Computed values

DFT-LDA predicts that δ′-Ti2N (#141) (+2.25% (110) biaxial strain, out-of-plane dimension fixed) has a density of states N(E) averaged over approximately EF ± 0.2 eV of 0.428 states/eV per atom.
DFT (PBEsol) gives In2SnP (#194) a density of states N(E) averaged over approximately EF ± 0.2 eV of 0.383 states/eV per atom.